| formula | symmetry | system | method | remark | result |
|---|---|---|---|---|---|
| GaNbO4 (gallium orthoniobate) | Pmc21, #26 | +1.5% shear strain between [100] and [010] | GGA-PBE | doubtful | CBM effective mass 2.32 m_e |
| Mg2Pb (dimagnesium plumbide) | P-3m1, #164 | - | PBEsol+D3(BJ) | doubtful | mean Fermi velocity ⟨v_F⟩ 10.23 10⁵ m/s |